Computed values

According to LAK on r²SCAN geometries, an O atom (bonded to 1 In and 2 Zn; to 1 In, 1 Ga and 2 Zn without the defect; 2.14 Å from the defect) at an O vacancy (charge 0; the missing O was bonded to 1 In, 1 Ga and 1 Zn; nearest metals Zn at 1.6 Å, Ga at 1.8 Å, In at 2.5 Å, Zn at 2.6 Å and In at 3.1 Å) in low-density amorphous InGaZnO4 (5.24 g/cm³) (remark: such values missed their lab check; a learned potential made the glass) has a C_Q(¹⁷O) of 4.27 MHz.